Computed values

Task: estimate the r2SCAN+rVV10 with HSE06 band edges result for the CuAu3 (111) (Pm-3m)/GaAsO4 (0001) (P3_121) interface (remark: this method failed a lab check: a barrier's change between two metals on one substrate).
Answer: electron injection barrier 1.40 eV and hole injection barrier 3.91 eV

Task: estimate the r2SCAN+rVV10 result for Pm-3m HfIr3(111) on P63/mmc WSe2(0001) (remark: this method failed a lab check: work of separation).
Answer: work of separation 1.53 J/m²